Formula  Case  Theory  Remark  Core-level C 1s binding-energy shift (relative to C bonded to O and 2 C in gaseous Hhfac, a mean over 2 such atoms) [eV]
OH-terminated m-HfO2(-111) (terminal OH: 2.3 nm⁻², bridging OH: 2.3 nm⁻²)  C atom (in C5HF6O2; bonded to O and 2 C; one of 2 alike) of reacted hexafluoroacetylacetone (enol) (split into C5HF6O2 (on Hf) and H (on O)), adsorbate coverage of 0.76 per nm²  PBEsol ΔSCF on r2SCAN+rVV10 geometries  not checked against measurements; other products may be lower; less sure, as electrons probably drifted into a level that the hole pulls down  -1.65